- Rb2PtCl6 (space group Fm-3m): r2SCAN+rVV10 and r2SCAN Fröhlich polaron constant α of conduction electrons 3.10, polaron binding energy for electrons 46 meV, polaronic electron mass 1.3 mₑ, Fröhlich coupling constant α for holes 7.21, average longitudinal optical (LO) phonon energy 14 meV
- YAsS3 (space group Ama2): r2SCAN+rVV10 and r2SCAN Fröhlich polaron constant α of conduction electrons 0.798, polaron binding energy for electrons 29 meV, polaronic electron mass 0.34 mₑ, Fröhlich coupling constant α for holes 1.07, hole polaron binding energy 40 meV, polaron mass for holes 0.67 mₑ